{"formula": "Au₆CuAl₂", "sg": "C2/m", "case": "ε_biax = +3.6% in the (001) plane, all other strains zero", "xc": "PBEsol", "average DOS within approximately ±0.2 eV of the Fermi level [states/eV per atom]": 0.301, "energy difference ΔE with respect to the unstrained lattice [meV atom⁻¹]": 33.19, "average in-plane stress (σxx + σyy)/2 (tensile > 0) [GPa]": 8.482}
{"formula": "AgNCO", "sg": "Cmcm", "case": "at 8 GPa", "xc": "r2SCAN+D3(BJ)", "hole eff. mass (directional harmonic avg.) [m_e]": 0.712}
{"formula": "CrOCl", "case": "2D slab, uniaxial ΔL/L0 = -0.5% along the in-plane direction orthogonal to a shortest lattice vector", "xc": "PBEsol", "E_vac − E_CBM [eV]": 4.89}
{"formula": "TiPd₂Co", "sg": "P4/mmm", "xc": "RPA@PBEsol", "remark": "doubtful: it includes the strain energy of another functional's geometry", "formation enthalpy [eV/atom]": -0.47}
{"formula": "Si₃Ge₇", "sg": "I4̄m2", "case": "+0.8% [100] uniaxial strain", "xc": "r2SCAN", "computed VBM–CBM gap [eV]": 0.47}
{"formula": "AgAu", "sg": "Pmma", "xc": "LDA", "formation enthalpy [eV/atom]": -0.05, "expt.": "Ag0.5Au0.5 (alloy, Fm-3m): formation enthalpy = -0.95 kcal/mol, or -0.0412 eV/atom (solid solution)"}
{"formula": "GeAsS₃", "sg": "C2/m", "case": "constrained to the SiAsS₃ lattice", "xc": "B3PW91", "strong optical absorption onset E_onset at 10 μm⁻¹ [eV]": 3.060, "optical reflectance for 589 nm light [%]": 27.64, "real part of the complex refractive index at 589 nm": 3.217, "real part of the complex refractive index at 193 nm": 1.923, "k at 193 nm": 2.011, "expt.": "GeAsS3 (amorphous): refractive index = 2.3 (at 632.8 nm, after light exposure, film under 100 nm thick, spectrophotometry)"}
{"formula": "LaRuCoSi2", "sg": "I-4m2", "xc": "PBEsol", "formation enthalpy [eV/atom]": -0.83}
{"formula": "GaAl₇Sb₂As₆", "sg": "Pm", "xc": "PBEsol", "cell volume per atom [Å³/atom]": 24.4}
{"formula": "Rb₂CaSe₂O₈", "sg": "R3̄m", "case": "ε_biax = -2.25% in the (0001) plane, all other strains zero", "xc": "vdW-DF-C09", "computed VBM–CBM gap [eV]": 3.93}
{"formula": "BeZn₃Se₄", "sg": "P4̄3m", "case": "+3% uniaxial deformation along [001], cell otherwise fixed", "xc": "r2SCAN", "conduction-band effective mass [m_e]": 0.15}
{"formula": "hexagonal TiB₂", "case": "+2.4% [112̄0] uniaxial strain", "xc": "rSCAN", "average DOS within approximately ±0.2 eV of the Fermi level [states/eV per atom]": 0.131}
{"formula": "C₆H₂Al₂Cl₂O₄", "sg": "P1̄", "xc": "r2SCAN+D3(BJ)", "mass per unit volume [g cm⁻³]": 2.211, "mean NN distance [Å]": 1.428, "lattice parameter a [Å]": 4.475, "unit-cell edge length b [Å]": 6.067, "unit cell dimension c [Å]": 7.674, "average of the 2 shortest interatomic distances from the Al site [Å]": 1.844}
{"formula": "Ni8Mg", "sg": "I4/mmm", "xc": "PBEsol", "C13 [GPa]": 150.6, "C33 [GPa]": 265.5, "C44 [GPa]": 129.8, "largest on-site spin moment [Bohr magnetons]": 0.517, "VRH Poisson's ratio": 0.290, "aggregate compressional wave velocity VP [km/s]": 6.087}
{"formula": "Ba₂OsP₂", "sg": "I4/mmm", "xc": "MACE-MPA-0 (machine-learned potential)", "lowest optical phonon frequency at Γ (imaginary shown as negative) [cm-1]": -44.22}
{"formula": "MgGaAlSe₂TeS", "sg": "P1", "case": "P1 configuration, 100% heteroatomic pairs", "xc": "r2SCAN", "cell volume per atom [Å³/atom]": 26.5}
{"formula": "LaNiGa₃", "sg": "I4mm", "case": "+1.5% [001] uniaxial strain", "xc": "r2SCAN", "average DOS within approximately ±0.2 eV of the Fermi level [states/eV per atom]": 0.472, "energy difference ΔE with respect to the unstrained lattice [meV atom⁻¹]": 1.290, "uniaxial stress σ (positive in tension) [GPa]": 1.484}
{"formula": "La₂YBiTe₂", "sg": "Imm2", "xc": "AM05", "computed VBM–CBM gap [eV]": 0.00}
{"formula": "K₂MgGeS₄", "sg": "I4̄2m", "xc": "PBEsol", "remark": "doubtful", "hole eff. mass (directional harmonic avg.) [m_e]": 1.017}
{"formula": "B₃P₂As", "sg": "Pmm2", "case": "at 16 GPa", "xc": "PET-OMat-S (machine-learned potential)", "cell volume per atom [Å³/atom]": 11.3}
{"formula": "ZrVO₄", "sg": "P2/c", "case": "AFM, alternating (001) planes", "xc": "HSE06", "magnetic moment per atom [μ_B/atom]": 0.00}
{"formula": "Sn9C7", "sg": "P3m1", "xc": "LDA", "average DOS within approximately ±0.4 eV of the Fermi level [states/eV per atom]": 0.278}
{"formula": "InB₄P₂As₃", "sg": "Imm2", "xc": "vdW-DF", "average DOS within approximately ±0.2 eV of the Fermi level [states/eV per atom]": 0.148}
{"formula": "CoSn₄", "sg": "P4/nbm", "case": "biaxially strained by +1% in the (001) plane", "xc": "PBEsol+DMFT", "largest paramagnetic-state d-shell local moment at long times [Bohr magnetons]": 0.117, "largest instantaneous d-shell moment m_inst [Bohr magnetons]": 1.368, "effective mass enhancement": 1.206}
{"formula": "ZrVSe₄", "sg": "P2/m", "xc": "vdW-DF-C09", "remark": "doubtful: it includes the strain energy of another functional's geometry", "formation enthalpy [eV/atom]": -1.02}
{"formula": "Mg₄BiSe₂Cl", "sg": "I4/mmm", "xc": "DD-RSH-CAM", "computed VBM–CBM gap [eV]": 1.42}
{"formula": "BaGd2Se3", "sg": "P-3m1", "xc": "PET-OMat-S (machine-learned potential)", "remark": "not the ground state", "isotropic shear modulus μ (Hill approximation) [GPa]": 29.32, "polycrystalline Young's modulus (Hill) [GPa]": 74.18, "C11 [GPa]": 88.74, "C12 [GPa]": 26.32, "C13 [GPa]": 40.52, "C33 [GPa]": 81.54}
{"formula": "GdCu2", "sg": "Imma", "case": "-1.5% biaxial strain in the (001) plane", "xc": "HSEsol", "magnetic moment per atom [μ_B/atom]": 2.48}
{"formula": "Ca₃PtPd₈", "sg": "R3̄m", "xc": "PBEsol", "C33 [GPa]": 229.5, "C44 [GPa]": 43.66, "VRH Poisson's ratio": 0.326, "aggregate compressional wave velocity VP [km/s]": 4.655, "polycrystalline shear wave velocity [km/s]": 2.364, "Debye temperature from elastic constants [K]": 301.9}
{"formula": "Mg₂Cd₂HgTe₅", "sg": "Cm", "xc": "r2SCAN", "conduction-band effective mass [m_e]": 0.13}
{"formula": "Fe₃GaCd₂", "sg": "P4/mmm", "xc": "LDA", "remark": "doubtful: it relaxed to a cell whose proportions differ from the given one's by over 8%; without LO-TO splitting", "ω_max(Γ) [cm-1]": 256}
{"formula": "Hg2Be2SeTe3", "sg": "P3m1", "case": "+2.4% biaxial strain in the (10-10) plane, other dimensions held", "xc": "r2SCAN-L", "computed VBM–CBM gap [eV]": 0.00}